Computed values

Crystal & Symmetry & Case & Method & Remark & Result & experimental value \\
\hline
rutile-type zirconia(001) surface & P42/mnm & t_film = 8.1 Å & DFT-r2SCAN & - & VBM depth below vacuum 5.4 eV & - \\
rhombohedral lithium niobate & R3c & - & DFT-PBEsol & - & ΔHf -2.7 eV atom⁻¹ & formation enthalpy -1338 kJ/mol, or -2.774 eV/atom \\
Mo2SSeTe2 & P3m1 & neutral vacant Te site (Va_Te) (site 2 of 2), 24 atoms per supercell, pure elements as reference & DFT (LDA) & doubtful: it includes the strain energy of another functional's geometry & E_form 2.4 eV & - \\
CaZnF4 & Cmmm & (010) surface, 14.1 Å film & PBE0@PBE & - & VBM depth below vacuum 10.3 eV & - \\
ScPdZnAl(110) surface & F-43m & t_film = 4.5 Å & DFT-PBEsol & - & electron work function 3.9 eV & - \\
SnSi5 & I-4m2 & - & DFT-PBEsol & - & unit-cell edge length a 3.962 angstrom; c 16.93 angstrom; ρ 3.240 g/cm^3; mean nearest-neighbour distance 2.404 angstrom; average nearest-neighbor distance around Sn (CN = 4) 2.545 angstrom & - \\
Sn2GeSiO8 & Imm2 & - & DFT-PBEsol & - & unit-cell edge length a 6.437 angstrom; unit cell dimension b 6.470 angstrom; c 5.999 angstrom; ρ 6.196 g/cm^3; mean nearest-neighbour distance 1.861 angstrom; average nearest-neighbor distance around Sn (CN = 6) 2.040 angstrom & - \\
GeSb2S4 & R3m & Br substituting for S (site 2 of 4), 1 in 16 & rev-vdW-DF2 & - & theoretical gap between the highest occupied and lowest unoccupied levels 0.000 eV & - \\